DFT results

At the rev-vdW-DF2//r²SCAN+rVV10 level, the reaction Hf(NMe2)4 → C8H23HfN4* + H* (by C-H scission; Hf(NMe2)4 = tetrakis(dimethylamido)hafnium) at a full inhibitor layer of (dimethylamino)trimethylsilane (bound by SiMe3(NMe2) → SiC5H14N* + ½ H2; 1.9 per nm²), less one molecule per cell, on bare (0001) face of ruthenium (1.57 nm² cell) (remark: not checked against measurements; an unconfirmed saddle; the inhibitors move aside, over an unknown barrier) shows a saddle-point energy relative to the isolated reactants of -1.82 eV and a shift of the transition-state energy by the inhibitor, inhibited less uninhibited surface, each at its best site of 1.01 eV.
According to HSE06-D3(BJ)//r²SCAN+rVV10, the reaction O-H* + MoCl5 → O-MoCl4* + HCl at a full inhibitor layer of aniline (bound by aniline + OH* → C6H6N* + H2O; 4.5 per nm²) on amorphous Al2O3 with 7.2 OH per nm² (1.11 nm² cell) (remark: not checked against measurements; from a constrained structure, not a true saddle; one patch of a glass that a learned potential made; the slab has a lower form) has a saddle-point energy relative to the isolated reactants of 3.16 eV and a shift of the transition-state energy by the inhibitor, inhibited less uninhibited surface, each at its best site of 4.60 eV.
According to PBE0-D3(BJ) on r²SCAN+rVV10 geometries, the reaction Si-O + H2S → Si-SH + H-O of one molecule with one Si-O bond in SiO<sub>2</sub> (amorphous) (at one 1.62 Å bond picked as typical, with the attacked Si bonded to 4 O, and the leaving O to 2 Si at an angle of 142° to the bond) (remark: barely checked against measurements; a learned potential made the glass; probably about 0.2 eV too low, to judge by coupled cluster on molecules) has a saddle-point energy (isolated molecule + pristine glass taken as zero) of 2.07 eV and an activation energy E<sub>a</sub> from the lowest-energy pre-reaction state at the bond of 2.43 eV.
According to rev-vdW-DF2//r²SCAN+rVV10, the reaction Hf(NMe2)4 → C8H23HfN4* + H* (by C-H scission; Hf(NMe2)4 = tetrakis(dimethylamido)hafnium) at a full inhibitor layer of trimethoxy(propyl)silane (bound by Si(nPr)(OMe)3 → SiC6H15O3* + ½ H2; 1.8 per nm²) on bare (111) face of platinum (1.67 nm² cell) (remark: not checked against measurements) has a saddle-point energy relative to the isolated reactants of 0.02 eV, an activation barrier from the adsorbed state of 0.62 eV, a shift of the transition-state energy by the inhibitor, inhibited less uninhibited surface, each at its best site of 2.78 eV and a reaction energy to the adsorbed products, relative to the separated reactants of -0.99 eV.
According to rev-vdW-DF2//r²SCAN+rVV10, the reaction Ru(tmm)(CO)3 → Ru(tmm)(CO)2* + CO (Ru(tmm)(CO)3 = tricarbonyl(trimethylenemethane)ruthenium) at a full inhibitor layer of benzenethiol (bound by PhSH + NH2* → C6H5S* + NH3; 3.4 per nm²) on amorphous Si<sub>3</sub>N<sub>4</sub> with 4.3 NH<sub>2</sub> and 4.3 NH per 100 Å² of surface (1.16 nm² cell) (remark: not checked against measurements; a higher saddle may lie on the way; from a constrained structure, not a true saddle; its edge-sharing tetrahedra may be unusually reactive; one patch of a glass that a learned potential made; the slab has a lower form) has a saddle-point energy relative to the isolated reactants of 2.69 eV, an activation barrier from the adsorbed state of 3.11 eV and a shift of the transition-state energy by the inhibitor, inhibited less uninhibited surface, each at its best site of 1.70 eV.
According to r²SCAN+rVV10, the reaction Mo(NMe2)4 → C8H23MoN4* + H* (by C-H scission; Mo(NMe2)4 = tetrakis(dimethylamido)molybdenum) on bare (110) face of tungsten (1.13 nm² cell) (remark: this method missed its lab check on barriers; other bonds change too) has a saddle-point energy relative to the isolated reactants of -4.39 eV.
According to optB88-vdW//r²SCAN+rVV10, the reaction MoO2Cl2 → MoO2Cl* + Cl* at a full inhibitor layer of hexafluoroacetylacetone (enol) (bound by Hhfac → C5HO2F6* + ½ H2; 2.6 per nm²), less one molecule per cell, on bare (110) face of molybdenum (1.54 nm² cell) (remark: not checked against measurements) has a saddle-point energy relative to the isolated reactants of -3.26 eV, an activation barrier from the adsorbed state of 0.11 eV and a reaction energy to the adsorbed products, relative to the separated reactants of -3.42 eV.
According to rev-vdW-DF2//r²SCAN+rVV10, the reaction O-H* + HfCp(NMe2)3 → O-Hf(C5H5)(NMe2)2* + HNMe2 (HfCp(NMe2)3 = (cyclopentadienyl)tris(dimethylamido)hafnium) at a full inhibitor layer of ethanethiol (bound by EtSH + OH* → C2H5S* + H2O; 3.3 per nm²) on amorphous HfO2 with 6.7 OH per nm² (1.19 nm² cell) (remark: not checked against measurements; a surface atom is drawn up, over an unknown barrier; an unconfirmed saddle; one patch of a glass that a learned potential made) has a saddle-point energy relative to the isolated reactants of 0.10 eV, an activation barrier from the adsorbed state of 0.88 eV and a shift of the transition-state energy by the inhibitor, inhibited less uninhibited surface, each at its best site of 1.51 eV.
At the optB88-vdW//r²SCAN+rVV10 level, the reaction Hf(NMe2)4 → C8H23HfN4* + H* (by C-H scission; Hf(NMe2)4 = tetrakis(dimethylamido)hafnium) at a full inhibitor layer of methanethiol (bound by MeSH → CH3S* + ½ H2; 6.1 per nm²) on bare (111) face of copper (1.48 nm² cell) (remark: not checked against measurements; an unconfirmed saddle; the inhibitors move aside, over an unknown barrier) shows a saddle-point energy relative to the isolated reactants of 1.03 eV and an activation barrier from the adsorbed state of 1.91 eV.
At the optB88-vdW//r²SCAN+rVV10 level, the reaction Ru(EtCp)(dmpd) → Ru(EtCp)* + dmpd* (Ru(EtCp)(dmpd) = (2,4-dimethylpentadienyl)(ethylcyclopentadienyl)ruthenium) at a full inhibitor layer of aniline (bound by aniline → C6H6N* + ½ H2; 4.5 per nm²), less one molecule per cell, on pristine TiN(100) (1.78 nm² cell) (remark: not checked against measurements; a structure isn't fully relaxed; from a constrained structure, not a true saddle; the inhibitors move aside, over an unknown barrier) shows a saddle-point energy relative to the isolated reactants of 3.28 eV and a shift of the transition-state energy by the inhibitor, inhibited less uninhibited surface, each at its best site of 3.29 eV.